Computed values

methylated amorphous SiO2 with 2.8 Si-CH3/nm² and 1.4 OH/nm² (model of SiOCH), reaction [C2H3O2]* + MoCl5 → Cl* + [C2H3O2]MoCl4 at a full inhibitor layer of acetic acid (bound by AcOH + OH* → C2H3O2* + H2O; 0.7 per nm²), 1.45 nm² cell, gas at 10 Pa / transition-state theory on HSE06-D3(BJ)//r2SCAN+rVV10 (remark: not checked against measurements; from a constrained structure, not a true saddle; one patch of a glass that a learned potential made; the slab may have a lower form; with estimated vibrations) / log10 of the site-normalised net rate (s⁻¹) at 250 °C, parallel reactions not considered -7.8 / log10 of the site-normalised net rate (s⁻¹) at 400 °C, parallel reactions not considered -6.3 / log10 of the site-normalised net rate (s⁻¹) at 550 °C, parallel reactions not considered -5.3